Computed values

[DFT (LDA)] rutile TiO₂, (001) film strained to take up 50% of its lattice mismatch with MoO₂, single-domain I4̄ phase, ideal rutile frame with a ≤ b, at 0 K and constant strain (remark: the same calculation in r2SCAN+rVV10 missed its lab check; undoped rutile TiO2 comes out much too soft): mean static permittivity = 174, static permittivity normal to the film = 267, static permittivity along a = 128, static permittivity along b = 128, static permittivity along c = 267
[DFT-PBEsol] HfO₂ with the monoclinic P21/c structure, Mn acceptors on 6.25% of the cation sublattice, O-site vacancies (3.12%) providing charge compensation, zero stress, one Hf₃₀Mn₂O₆₂ special quasirandom structure (SQS): mean static permittivity (at fixed strain) = 17.9, lowest principal static permittivity (at fixed strain) = 15.5, middle principal static permittivity (at fixed strain) = 18.6, highest principal static permittivity (at fixed strain) = 19.6
[r2SCAN+rVV10] t-phase Hf₀.₅Zr₀.₅O₂ (space group P42/nmc) with 3.12 cation% Te, zero stress, one Zr₁₆Hf₁₅TeO₆₄ special quasirandom structure (SQS) (remark: this method missed its lab check; functionals disagree widely): mean static permittivity (at fixed strain) = 62.1, lowest principal static permittivity (at fixed strain) = 18.5, middle principal static permittivity (at fixed strain) = 80.8, highest principal static permittivity (at fixed strain) = 87.0
[DFT (r2SCAN)] Pca21-phase Hf₀.₅Zr₀.₅O₂ doped with 6.25% Al and 6.25% Ga (cation-site basis) and containing 3.12% compensating O vacancies (O-site basis), zero stress, one Hf₁₄Zr₁₄Al₂Ga₂O₆₂ special quasirandom structure (SQS) (remark: the polar phase is strongly distorted): mean static permittivity (at fixed strain) = 24.4, static permittivity along the long axis a (at fixed strain) = 20.1, static permittivity along b (at fixed strain) = 25.7, static permittivity along the polar axis c (at fixed strain) = 27.5
[DFT-PBEsol] polar Pca2₁ phase of Hf₀.₅Zr₀.₅O₂ with 6.25 cat.% Eu and compensating vacancies on 1.56% of O sites, zero stress, one Hf₁₅Zr₁₅Eu₂O₆₃ special quasirandom structure (SQS): mean static permittivity (at fixed strain) = 24.5, static permittivity along the long axis a (at fixed strain) = 21.3, static permittivity along b (at fixed strain) = 26.2, static permittivity along the polar axis c (at fixed strain) = 25.9
[r2SCAN+rVV10] monoclinic (P21/c) HfO2 with Sn on 12.5% of the cation sites, stress-free, one quasi-random Hf28Sn4O64 cell: mean static permittivity (at fixed strain) = 17.1, lowest principal static permittivity (at fixed strain) = 14.1, middle principal static permittivity (at fixed strain) = 17.7, highest principal static permittivity (at fixed strain) = 19.4
[r2SCAN+rVV10] tetragonal (P42/nmc) Hf₀.₅Zr₀.₅O₂ co-doped with 12.5 at.% Sc and 12.5 at.% Ta (cation basis), zero stress, one Hf₁₂Zr₁₂Sc₄Ta₄O₆₄ special quasirandom structure (SQS) (remark: this method missed its lab check): mean static permittivity (at fixed strain) = 53.6, lowest principal static permittivity (at fixed strain) = 19.8, middle principal static permittivity (at fixed strain) = 53.9, highest principal static permittivity (at fixed strain) = 87.0
[r2SCAN+rVV10] polar orthorhombic (Pca21) Hf0.5Zr0.5O2 with Y on 6.25% of the cation sites, Ge on 3.12% of the cation sites and compensating vacancies on 1.56% of the O sites, stress-free, one quasi-random Zr15Hf14Y2GeO63 cell: mean static permittivity (at fixed strain) = 24.0, static permittivity along the long axis a (at fixed strain) = 20.3, static permittivity along b (at fixed strain) = 25.0, static permittivity along the polar axis c (at fixed strain) = 26.8